compound, method, remark, result
amorphous Si0.83B0.17O0.539N0.917, r2SCAN+rVV10, a learned potential made the glass, ρ 2.719 g/cm3; modulus of elasticity 173 GPa; mean cationic coordination number ⟨CN⟩ 3.83; average bond distance 1.672 Å; formation energy relative to the pure elements -1.64 eV per atom
amorphous Zr58Ti42 oxide, r2SCAN+rVV10, a learned potential made the glass, ρ 4.945 g/cm3; modulus of elasticity 130 GPa; mean cationic coordination number ⟨CN⟩ 6.24; average bond distance 2.063 Å; formation energy relative to the pure elements -3.51 eV per atom
amorphous Sb6Se58Te36, r2SCAN+rVV10, a learned potential made the glass, ρ 5.012 g/cm3; modulus of elasticity 15.7 GPa; mean coordination number 2.16; average bond distance 2.586 Å; formation energy relative to the pure elements 0.0695 eV per atom
amorphous Ge50Sb13Ga6S31, r2SCAN+rVV10, a learned potential made the glass, ρ 4.496 g/cm3; modulus of elasticity 52.8 GPa; mean coordination number 3.34; average bond distance 2.467 Å; formation energy relative to the pure elements -0.0934 eV per atom
amorphous Sb5Te68Se27, r2SCAN+rVV10, a learned potential made the glass, ρ 5.521 g/cm3; modulus of elasticity 18.6 GPa; mean coordination number 2.22; average bond distance 2.736 Å; formation energy relative to the pure elements 0.0856 eV per atom
amorphous Sb38S50Se12, r2SCAN+rVV10, a learned potential made the glass, ρ 4.277 g/cm3; modulus of elasticity 20.6 GPa; average bond distance 2.518 Å; formation energy relative to the pure elements -0.186 eV per atom
amorphous La45Sc45Hf10 oxide, r2SCAN+rVV10, a learned potential made the glass, ρ 5.750 g/cm3; modulus of elasticity 109 GPa; mean cationic coordination number ⟨CN⟩ 6.28; average bond distance 2.298 Å; formation energy relative to the pure elements -3.76 eV per atom
amorphous B30Y26Zr24Si20 oxide, r2SCAN+rVV10, a learned potential made the glass, ρ 3.967 g/cm3; modulus of elasticity 92.3 GPa; mean cationic coordination number ⟨CN⟩ 5.07; average bond distance 1.993 Å; formation energy relative to the pure elements -3.28 eV per atom
amorphous Ge35Sb15S50, r2SCAN+rVV10, a learned potential made the glass, ρ 3.842 g/cm3; modulus of elasticity 27.9 GPa; mean coordination number 2.85; average bond distance 2.400 Å; formation energy relative to the pure elements -0.166 eV per atom
amorphous 94.7HfO2–2.6Al2O3–2.6La2O3 (mol%), r2SCAN+rVV10, a learned potential made the glass, ρ 9.036 g/cm3; modulus of elasticity 156 GPa; mean cationic coordination number ⟨CN⟩ 6.36; average bond distance 2.115 Å; formation energy relative to the pure elements -3.72 eV per atom
amorphous Co37Fe30Y20Ni13, DFT (r2SCAN), a learned potential made the glass, ρ 7.106 g/cm3; average bond distance 2.736 Å; formation energy relative to the pure elements -0.00565 eV per atom
amorphous Si0.545Al0.405Y0.05O1.289N0.322, a learned potential, -, ρ 2.808 g/cm3; atomic density 79.12 atoms/nm³; mean cationic coordination number 4.23